| Compound | Symmetry | Case | Theory | Remark | Result |
|---|---|---|---|---|---|
| ThCr2Si2-type BaRu₂As₂ | - | neutral antisite Ru on the As sublattice (Ru_{As}), 25-atom host supercell | r²SCAN | - | avg. 1NN radial relaxation around the defect (+ outward, − inward) -0.203 Å; largest displacement of a host atom 0.333 Å |
| WRhPtNi | I4̄m2 | Zn atom occupying a Pt lattice site (Zn_{Pt}), 1/8 substitution | OFR2 | - | mean density of states in a window of roughly ±0.4 eV centred on E_F 0.702 states/eV per atom |
| Ga₆AlN₃P₄ | R3m | neutral antisite N on the P sublattice (N_{P}) (site 2 of 4), 56-atom simulation cell, with respect to the elemental phases | PBEsol+D3(BJ) | doubtful: it includes the strain energy of another functional's geometry | E_f -0.1 eV |
| Au₃In | Pmmn | (001) face, 10.3 Å thick | HSE06 | - | mean density of states in a window of roughly ±0.2 eV centred on E_F 0.291 states/eV per atom |
| L12 VPd₃ | - | (111) face, 8.9 Å thick | BEEF-vdW | - | net magnetic moment μ 0.3 Bohr magnetons per atom |
| Mn₃TeO₈ | C2/m | - | rVV10 | not the ground state; doubtful: this method may have relaxed the cell to another structure than the given one | mean density of states in a window of roughly ±0.4 eV centred on E_F 0.328 states/eV per atom; spin polarization P close to the Fermi level -7.06 %; largest local spin magnetic moment μ_spin 2.689 μB |
| Ba₂YMoO₆ | Fm3̄m | La atom occupying an Y lattice site (La_{Y}), 1/4 substitution | PBEsol | - | mean density of states in a window of roughly ±0.4 eV centred on E_F 0.359 states/eV per atom |
| Y₂VAsO₈ | I4̄m2 | (100) face, 10.6 Å thick | HSE06 | - | electron affinity 3.6 eV |
| Hf₃Zr₃CoAlIn | P6̄ | - | mBEEF | - | cell volume per atom 20 Å3/atom |
| Mg₂In₄Ga | P1 | Zn atom occupying an In lattice site (Zn_{In}) (site 8 of 8), 1/16 substitution | LDA | doubtful: it includes the strain energy of another functional's geometry | energy of substitution 0.4 eV |
| V₂SnPt₂Se₁₀ | Cm | freestanding sheet, N = 2 layers | HSE06+D3(BJ) | - | net magnetic moment μ 0.1 Bohr magnetons per atom |
| CaSn₂S₅ | Pmmn | neutral Sn self-interstitial (Snᵢ), 32-atom host supercell | HSE06+D3(BJ) | - | theoretical largest energy gap near the Fermi level 0.497 eV; theoretical HOMO-LUMO gap 0.497 eV |
| Mg₆Rh₂Pt | P3̄m1 | Ni atom occupying a Rh lattice site (Ni_{Rh}), 1/8 substitution | LDA | - | mean density of states in a window of roughly ±0.4 eV centred on E_F 0.360 states/eV per atom |
| TaNb₂Mo₃ | Cmmm | (010) face, 6.9 Å thick | HSE06 | - | mean density of states in a window of roughly ±0.2 eV centred on E_F 0.776 states/eV per atom |
| La₂RhAs₂ | P6₃/mmc | (112̄0) face, 8.5 Å thick | PET-MAD-S 1.6 (machine-learned potential) | - | γ_surf 1.1 J m⁻² |
| Sn₂HgS₃ | I4/mmm | neutral Hg vacancy (V_{Hg}), 30-atom simulation cell, with respect to the elemental phases | MS1 | doubtful: it includes the strain energy of another functional's geometry | E_f -0.4 eV |